DFT results

crystal & space group & theory & remark & enthalpy of formation [eV per atom] & measured \\
\hline
BeCu$_{2}$GeTe$_{3}$Se & No. 1 & r2SCAN+D3(BJ) & - & -0.23 & - \\
Ca$_{2}$PtN$_{2}$ & No. 139 & r2SCAN meta-GGA & - & -0.83 & - \\
NaLiPd$_{3}$O$_{4}$ & No. 44 & DFT (PBEsol) & - & -0.92 & - \\
YAuSSe & Cmm2 & r2SCAN meta-GGA & - & -1.38 & - \\
Sn$_{2}$Pb$_{2}$SeTe$_{3}$ & No. 160 & rVV10 & - & -0.39 & - \\
PtNiGeSi & Pmm2 & SevenNet-0 (machine-learned potential) & - & -0.36 & - \\
SrAgAl6 & P4/mmm & r2SCAN meta-GGA & - & -0.18 & - \\
FeSi-type PtAl & - & MS-PBEl & - & -1.13 & formation enthalpy = -47.95 kcal/mol (298 K) \\
KLiGa$_{2}$S$_{4}$ & No. 82 & r2SCAN+D3(BJ) & doubtful: it includes the strain energy of another functional's geometry & -1.20 & - \\
NbWS3Te & P3m1 & MS-B86bl & doubtful: it includes the strain energy of another functional's geometry & -0.64 & - \\
Mg$_{2}$Zn$_{3}$Se$_{4}$Te & No. 160 & DFT (PBEsol) & - & -0.77 & - \\
InAl$_{5}$N$_{4}$Sb$_{2}$ & No. 146 & rev-vdW-DF2 & doubtful: it includes the strain energy of another functional's geometry & -0.55 & - \\
Ti$_{4}$Ni$_{4}$In$_{2}$SbP & No. 82 & PET-OMat-S+D3(BJ) (machine-learned potential) & - & -0.51 & - \\
SrHfF$_{6}$ & No. 225 & SevenNet-l3i5 (machine-learned potential) & - & -3.96 & - \\
Ti$_{2}$PtAl$_{3}$ & No. 65 & DFT (PBEsol) & - & -0.67 & - \\
HfTaMo$_{2}$ & No. 225 & DFT (PBEsol) & - & -0.08 & - \\